CoGdPbSi2 (space group Ama2) was studied in HISS, where its density of states within about 0.4 eV of the Fermi level equals 0.257 states/eV per atom, its spin polarisation near the Fermi level equals 0.69 % and its largest spin moment on one atom equals 7.110 μB.